DFT results

DFT (PBEsol) gives Ti4CdAlC2 (P-6m2) (-1.6% biaxial strain in the (10-10) plane) a density of states within about 0.2 eV of the Fermi level of 0.528 states/eV per atom, an energy relative to the unstrained cell of 6.995 meV/atom and a mean in-plane stress, positive in tension of -5.090 GPa.

AM05 gives TiGa8 (I4/mmm) a density of states within about 0.2 eV of the Fermi level of 0.667 states/eV per atom.

DFT (PBE) predicts that NaYBi (I4/mmm) (-4.5% biaxial strain in the (001) plane) has a density of states within about 0.2 eV of the Fermi level of 0.582 states/eV per atom, an energy relative to the unstrained cell of 43.48 meV/atom and a mean in-plane stress, positive in tension of -5.195 GPa.

SCAN predicts that Li3Ga (Fm-3m) (+1% uniaxial strain along [111]) has a density of states within about 0.2 eV of the Fermi level of 0.387 states/eV per atom and a mean Fermi velocity of 8.345 10⁵ m/s.